Simulation summary

| formula | symmetry | method | remark | compression modulus [GPa] |
|---|---|---|---|---|
| Ni3Co5Fe8 | P2/m | MACE-MPA-0 (machine-learned potential) | doubtful: it relaxed to a cell whose proportions differ from the given one's by over 8% | 190 |